Computed values

## NbWSi2C4 (space group P3m1)
r²SCAN-L results
D(E) averaged from about 0.2 eV below to about 0.2 eV above EF: 0.342 states/eV per atom

## trigonal Mo2Si (space group P-31m, #162), -1.5% isotropic strain within the (0001) plane
DFT (PBEsol) results
D(E) averaged from about 0.2 eV below to about 0.2 eV above EF: 0.487 states/eV per atom
strain energy Es: 2.592 meV per atom
mean biaxial stress (tension positive): -1.403 GPa

## orthorhombic RuRhAl (space group Cmcm, #63), fixed RuCoAl cell
r²SCAN+rVV10 results
D(E) averaged from about 0.2 eV below to about 0.2 eV above EF: 0.893 states/eV per atom

## cubic LiFe3C (space group Pm-3m, #221)
DFT (PBEsol) results
D(E) averaged from about 0.2 eV below to about 0.2 eV above EF: 0.791 states/eV per atom
spin polarisation near the Fermi level: -81.54 %
modulus of rigidity (Hill average): 89.45 GPa
Hill Young's modulus EH: 232.8 GPa
stiffness matrix element C11: 379.1 GPa
stiffness matrix element C12: 103.4 GPa

## cubic TiGa3 (space group Pm-3m, #221)
hybrid DFT (HSE06) results
D(E) averaged from about 0.2 eV below to about 0.2 eV above EF: 0.489 states/eV per atom
avg. Fermi velocity vF: 6.174 10⁵ m/s

## tetragonal Pd2CuGa (space group P4/mmm, #123)
WC results
D(E) averaged from about 0.2 eV below to about 0.2 eV above EF: 0.185 states/eV per atom
avg. Fermi velocity vF: 6.064 10⁵ m/s

## La6InGa (space group P-6m2)
DFT (r2SCAN) results
D(E) averaged from about 0.2 eV below to about 0.2 eV above EF: 1.171 states/eV per atom

## HfMo3N4 (space group C2/m)
DFT (PBEsol) results
D(E) averaged from about 0.2 eV below to about 0.2 eV above EF: 0.369 states/eV per atom

## trigonal InGa2N2Sb (space group P3m1, #156)
N12-SX results
D(E) averaged from about 0.2 eV below to about 0.2 eV above EF: 0.136 states/eV per atom

## orthorhombic Cu2Ga3Sn (space group Cmmm, #65)
hybrid DFT (HSE06) results
D(E) averaged from about 0.2 eV below to about 0.2 eV above EF: 0.296 states/eV per atom

## orthorhombic RePt3O6 (space group Cmmm, #65), fixed MnPt3O6 cell
SOGGA results
D(E) averaged from about 0.2 eV below to about 0.2 eV above EF: 0.518 states/eV per atom

## orthorhombic HfMo5 (space group Cmmm, #65), fixed TiMo5 cell
GAM results
D(E) averaged from about 0.2 eV below to about 0.2 eV above EF: 0.449 states/eV per atom

## NdCuSi (space group P4/nmm)
DFT (PBEsol) results
D(E) averaged from about 0.2 eV below to about 0.2 eV above EF: 2.622 states/eV per atom
spin polarisation near the Fermi level: 85.95 %
highest spin magnetic moment among all atomic sites: 3.076 μ_B

## orthorhombic Co2Cu4AgNi (space group Pmm2, #25)
DFT (PBEsol) results
D(E) averaged from about 0.2 eV below to about 0.2 eV above EF: 0.925 states/eV per atom
spin polarisation near the Fermi level: -62.74 %
highest spin magnetic moment among all atomic sites: 1.595 μ_B

## orthorhombic CoNiCu3 (space group Imm2, #44), at a pressure of 10 GPa
DFT (r2SCAN) results
D(E) averaged from about 0.2 eV below to about 0.2 eV above EF: 0.512 states/eV per atom
spin polarisation near the Fermi level: -37.17 %
highest spin magnetic moment among all atomic sites: 1.954 μ_B

## Ru5Rh3 (space group Im-3m)
DFT (PBEsol) results
D(E) averaged from about 0.2 eV below to about 0.2 eV above EF: 1.895 states/eV per atom
spin polarisation near the Fermi level: -5.33 %
highest spin magnetic moment among all atomic sites: 0.495 μ_B